DFT results

We ran r2SCAN+rVV10 on MgHg2 (#194) and found that its net magnetic moment μ is 0.00 μB per atom. We ran r2SCAN meta-GGA on Pt2CuAl (#139) and found that its net magnetic moment μ is 0.00 μB per atom. We ran r2SCAN meta-GGA on rutile hafnium oxide (#136) and found that its net magnetic moment μ is 0.00 μB per atom. When Ba2CaB2N4 (#166) is calculated with r2SCAN+rVV10, the net magnetic moment μ is 0.00 μB per atom.